[r2SCAN] lithium niobite (LiNbO2), -2.4% uniaxial deformation along [11-20]: hole mass (harmonic mean over directions) = 0.693 m_e, energy relative to the unstrained cell = 7.720 meV/atom, uniaxial stress, positive in tension = -10.68 GPa
[HSE06] Y2BiS2 in I4/mmm: density of states within about 0.2 eV of the Fermi level = 0.259 states/eV per atom
[HSE06] La4PdO7 in C2/m, -3% uniaxial deformation along [100]: calculated smallest direct gap = 2.380 eV
[PET-MAD-S 1.6 (machine-learned potential)] SrCaMg4O6 in C2/m: volume = 11.8 Å³ per atom
[SevenNet-l3i5 (machine-learned potential)] Ru6Pt6CuNi3 in Fmm2 (remark: without LO-TO splitting): top optical phonon = 238 cm⁻¹
[WC] Mg3BN3 in P4/mmm, (100) biaxial strain, ε∥ = +1.5%, ε⊥ = 0 (remark: doubtful: the gap is so narrow that the bands may be crossed or inverted): calculated band gap = 0.04 eV
[r2SCAN] Pd2Pb in P6_3/mmc, (0001) in-plane biaxial strain of +1% (remark: doubtful: the average over energy may be far from the value at the Fermi level itself, and can even change the other way): density of states within about 0.2 eV of the Fermi level = 0.473 states/eV per atom
[LDA] K3BrI2 in Imm2 (remark: doubtful: it includes the strain energy of another functional's geometry): energy of formation = -1.67 eV per atom